First-principles data

crystal, space group, functional, result
ordered Hf0.5Zr0.5TaNbN3, "Cm, monoclinic", PBE, mean nearest-neighbour (NN) distance of hafnium for a coordination number of 6 2.241 Å; mean nearest-neighbour (NN) distance of zirconium for a coordination number of 6 2.272 Å
HfTa3WC5, "Imm2, orthorhombic", PBEsol, mean nearest-neighbour (NN) distance of hafnium for a coordination number of 6 2.254 Å
HfGeO4, P21/c, PBEsol, mean nearest-neighbour (NN) distance of hafnium for a coordination number of 6 2.066 Å
NbWHf2O8, "Pm, monoclinic", r2SCAN, mean nearest-neighbour (NN) distance of hafnium for a coordination number of 6 2.073 Å
ordered Hf0.5Zr0.25Ti0.25S2, "P2/m, monoclinic", PBE+D3(BJ), mean nearest-neighbour (NN) distance of hafnium for a coordination number of 6 2.532 Å